Computed values

With HSE06 ΔSCF on r2SCAN geometries, we obtain for Mg on B's site next to a vacancy of N in BN (F-43m) (charge -2, atom: B with 1 N at 1.55 Å, 2 B at 1.86 to 1.87 Å and 1 Mg at 2.03 Å, 1.0 Å from the defect) (remark: such values missed their lab check, which had only other elements; the ground state's spin is unsure) a B 1s binding energy shift with respect to the pristine bulk of -2.75 eV.